DFT results

## K₂MgSe₄Zr [P2/m, No. 10]
PBEsol results
remark: doubtful
average electron effective mass: 0.46 m_e

## BaCaAuO2Cl [P2/m]
r2SCAN+D3(BJ) results
average electron effective mass: 0.63 m_e

## NiO₆V₂ [Amm2, No. 38]
mBEEF results
remark: doubtful
average electron effective mass: 2.21 m_e

## Pt₂S₁₀Sn₃ [C2/m, No. 12], 2D sheet, number of layers: 2
rVV10 results
remark: doubtful
average electron effective mass: 0.51 m_e

## Br₄Cl₂Rb₂Te [I4/m, No. 87]
PBEsol results
average electron effective mass: 0.43 m_e

## CsKAs2F8 [C2]
LMBJ results
average electron effective mass: 1.99 m_e

## BiSbSeTe2 [R-3m], sheet, 3 layers
r2SCAN+D3(BJ) results
average electron effective mass: 0.10 m_e

## Ag₂HgS₄Si [I4̄2m, No. 121]
PBEsol results
average electron effective mass: 0.13 m_e

## MgSSeTe₄Zn₅ [Pm, No. 6]
PBEsol results
average electron effective mass: 0.12 m_e

## SnSiO4 [Pc]
PBEsol results
average electron effective mass: 0.66 m_e

## In3GaTe2Se2 [Pm]
r2SCAN+D3(BJ) results
average electron effective mass: 0.13 m_e

## CdMg₄Te₆Zn [Cm, No. 8]
PBEsol results
average electron effective mass: 0.15 m_e

## ZrTiNi2InSb [Fdd2]
r2SCAN results
remark: doubtful
average electron effective mass: 0.65 m_e

## Sr5Ta3SbO15 [P3m1]
r2SCAN results
average electron effective mass: 0.99 m_e

## PdPt₃S₈ [R3̄m, No. 166]
r2SCAN+D3(BJ) results
average electron effective mass: 0.37 m_e

## GePb₄Te₅ [I4, No. 79]
PBEsol results
average electron effective mass: 0.20 m_e

## At₂Sn [P6₃mc, No. 186], 2D sheet, number of layers: 2
TASK results
average electron effective mass: 0.23 m_e

## Rb4NaAgLi2Te4 [I-42m]
r2SCAN results
average electron effective mass: 0.23 m_e

## ScIn2Al2N5 [Cm]
r2SCAN results
average electron effective mass: 0.28 m_e

## Al₂GeO₅ [Cmcm, No. 63]
vdW-DF3-opt2 results
average electron effective mass: 0.44 m_e

## Al₃Ga₂InP₆ [C2, No. 5]
HSE06 results
average electron effective mass: 0.37 m_e

## ordered Sr₀.₈Ca₀.₂Te [I4/mmm, No. 139]
LDA results
remark: doubtful
average electron effective mass: 0.31 m_e

## BaF₈Mo₂ [Immm, No. 71]
r2SCAN results
remark: not the ground state; doubtful
average electron effective mass: 0.82 m_e

## ordered Sr₀.₅Ca₁.₅AuP [Cm, No. 8]
PBEsol results
remark: doubtful: it relaxed to a cell whose proportions differ from the given one's by over 8%
average electron effective mass: 0.48 m_e